[HISS] diamond cubic Si (Fd-3m), C on Si's site next to a vacancy of Si, net spin 1 μB at charge -1 and 0 μB at charge -2 (remark: the spin is unsure; such values missed their lab check): Franck–Condon relaxation energy in charge state -1 after a vertical transition from charge state -2 = 0.41 eV, Huang–Rhys factor for lattice relaxation after the charge-state change -2 → -1, evaluated in charge state -1 = 22, effective vibrational quantum ħΩ at charge -1 along the generalized coordinate Q between charge states -1 and -2 = 18 meV, Franck–Condon relaxation energy in charge state -2 after a vertical transition from charge state -1 = 0.26 eV, Huang–Rhys factor for lattice relaxation after the charge-state change -1 → -2, evaluated in charge state -2 = 17, effective vibrational quantum ħΩ at charge -2 along the generalized coordinate Q between charge states -1 and -2 = 15 meV
[PBE0-D3(BJ)] gas-phase reaction W(NtBu)2(OtBu)2 → W(NtBu)2(OtBu) + OtBu: d(W-O) to the leaving ligand in the reactant = 1.881 Å, cumulative Wiberg-Mayer bond order of the leaving ligand to the remaining fragment = 0.85, relaxed force constant of the cleaved bond, before cleavage = 398 N/m, q_Bader(LG), reactant (LG = leaving group) = -0.57 e, electronic dissociation energy to unrelaxed fragments = 459 kJ mol⁻¹
[detailed balance with unit sticking on rev-vdW-DF2] CH3CHCHC(CH3)O adsorbed on Al3Sc(111) exposing both Al and Sc atoms (remark: this method missed its lab check on binding energies): log10(k_des/s⁻¹) at 200 °C = -4.6, log10(k_des/s⁻¹) at 300 °C = -0.6, log10(k_des/s⁻¹) at 400 °C = 2.3
[r²SCAN] the Σ9 (110) twist grain boundary in fcc Al: smallest distance between two Al atoms = 2.57 Å
[ωB97X-D3(BJ)] gas-phase ligand-exchange reaction Pt(CH3)2(CO)2 + Zn(C2H5)2 → Pt(C2H5)(CH3)(CO)2 + Zn(C2H5)(CH3): ΔS_rxn at 298 K and 1 bar = -0.3 J/(mol K), ΣZPE(products) − ΣZPE(reactants) = -0.2 kJ mol⁻¹
[transition-state theory on PBE0-D3(BJ)] gas-phase reaction SiH2(NMe2)2 + NH3 → SiH(NH2)(NMe2)2 + H2 (remark: not checked against measurements; the barrier from the reactants' complex may be much higher): log10 of the pseudo-first-order rate coefficient (s⁻¹) at 200 °C under 100 Pa of the co-reactant = -12.7, log10 of the pseudo-first-order rate coefficient (s⁻¹) at 300 °C under 100 Pa of the co-reactant = -10.1, log10 of the pseudo-first-order rate coefficient (s⁻¹) at 400 °C under 100 Pa of the co-reactant = -8.4
[PBE0-D3(BJ)/SMD//B3LYP-D4] the aqueous oxidation of the Si-H bond of Si(SiH3)(OH)2-H (a cluster model of silicon) by HO2⁻, 3 further explicit waters, etchant at 1 mol/L, multistep oxidation (remark: this method missed its lab check; the change with temperature is unreliable): log₁₀(k_TST/s⁻¹) per bond (80 °C, [etchant] = 1 M) = 4.8
[PBEsol ΔSCF on r2SCAN+rVV10 geometries] surface-hydroxylated m-HfO2(-111) (2.3 OH_t and 2.3 OH_br per nm²), surface Hf atom (bonded to 6 O, and to Cl of the adsorbate; 1.5 Å below the adsorbate-free surface's top heavy atom; one of 2 alike) beside reacted SiCl2 (split into ClSi (on Hf and O) and Cl (on Hf)), adsorbate coverage of 0.76 per nm² (remark: its lab check passed, but had no case like this; other products may be lower; less sure for a transition metal in a compound): Hf 4f7/2 chemical shift referenced to the substrate's own Hf 4f7/2 line = 0.09 eV
[optB88-vdW//rev-vdW-DF2] step CH3OH* + O* → CH3O* + OH* on Ru(0001) with a preadsorbed O coverage of 11.8 nm⁻², periodic surface cell of 1.02 square nanometres (remark: the same calculation in rev-vdW-DF2 missed its lab check on clean surfaces' barriers): barrier height from the separately adsorbed reactants = 0.54 eV, reverse barrier referenced to the products adsorbed separately = 0.53 eV, E_TS(covered) − E_TS(clean), both relative to the gas phase = 1.26 eV
[r2SCAN+rVV10//rev-vdW-DF2] an adlayer of chd on Ir(111), 1.61 nm² cell, chd: 1,3-cyclohexadiene (remark: not checked against measurements): coverage-averaged adsorption energy at 0.6/nm², per adsorbate, negative when stable = -3.01 eV, coverage-averaged adsorption energy at 1.2/nm², per adsorbate, negative when stable = -2.93 eV, coverage-averaged adsorption energy at 1.9/nm², per adsorbate, negative when stable = -2.84 eV, coverage-averaged adsorption energy at 2.5/nm², per adsorbate, negative when stable = -2.78 eV
[harmonic transition-state theory on RPBE//rev-vdW-DF2] surface reaction CH3CCH_ads → CH2CCH_ads + H_ads on TiN(100), N/Ti termination: log₁₀(k_−1/s⁻¹), reverse step, per site with θ = 1 for each reacting adsorbate, T = 300 °C = 3.9, base-10 logarithm of the reactive sticking coefficient at 300 °C = -14.4
[r2SCAN-D4/SMD//B3LYP-D4] aqueous SiH2(OH)-Ge(SiH3)3 + OH⁻ reaction (Si–Ge cleavage, SiGe cluster model), 1 M etchant, +3 explicit H2O, direct reaction, no adduct formed (remark: this method missed its lab check; the change with temperature is unreliable; ωB97M-V's barriers for Ge and SiGe are far above those from measured etch rates): log₁₀(k_TST/s⁻¹) per bond (80 °C, [etchant] = 1 M) = 3.9
[ωB97X-D3(BJ)] the product complex of the gas-phase reaction Hf(CH3O)(MeCp)2(CH3) + Si(OH)(NH2)3 → Hf(OSi(NH2)3)(MeCp)2(CH3) + CH3OH, singlet; second reactant: a molecular model of a silanol on nitride; surface modeled: silicon nitride: relative entropy at 298 K and 1 bar (vs. separated reactants) = -179.0 J/(mol K), total Hirshfeld charge of the reactant 1 fragment = 0.06 e
[HSE06-D3//r2SCAN+rVV10] acetic acid adsorbed on Si0.5Ge0.5(100), with OH on each dimer's Si and H on its Ge, on alternate sides of the row, coverage 0.82 per nm², intact (remark: not checked against measurements; one random arrangement of the alloy; at best metastable, as a reacted form is lower in r2SCAN+rVV10): electronic adsorption energy ΔE_ads, exothermic negative = -0.89 eV
[r2SCAN ΔSCF on r2SCAN+rVV10 geometries] α-cristobalite SiO2(101) surface with 4.9 single silanol groups per nm², C atom (in C12H34N4Zr; bonded to 3 H and N; C-N 1.45 Å) of reacted Zr(NEtMe)4 (turned into C12H34N4Zr (with H2 from the slab, on O)), adsorbate coverage of 0.61 per nm² (remark: its lab check passed, but had no case like this; other products may be lower): C 1s XPS peak position on a binding-energy scale zeroed at the adsorbate-free surface's vacuum level and calibrated with one measured line = 291.98 eV
[optB88-vdW//rev-vdW-DF2] splitting of surface-bound H2O into surface-bound OH and one hydrogen adatom on the silicon/titanium-terminated (131) face of C54 TiSi2 (a-axis shortest, c-axis longest) (remark: not checked against measurements): ΔE of reaction with adsorbates at infinite separation = -0.69 eV